{"formula": "Mo3WS6Se2", "sg": "#8", "xc": "HSE06@PBE", "calculated E_g^dir [eV]": 1.987}
{"formula": "Cs2AgSbI6", "sg": "P4/mmm", "xc": "PBE", "lattice parameter along the a axis [Å]": 6.054, "lattice constant c [Å]": 12.43, "ρ_calc [g/cm³]": 4.581, "mean nearest-neighbour (NN) spacing [Å]": 3.225, "minimum first-shell distance around Sb [Å]": 3.020, "d_max from Sb to its first coordination shell [Å]": 3.027}